Computed values

PBE predicts that a slab cut parallel to the (010) plane of MnNb (approx. thickness: 11 Å, orientation: {110} (parent cubic basis), substitution: V for outermost Mn) has a work function of 4.6 eV.

PBE predicts that the (110) surface of B2 CoTi (space group Pm-3m) (10.5 Å film) has a work function of 4.1 eV.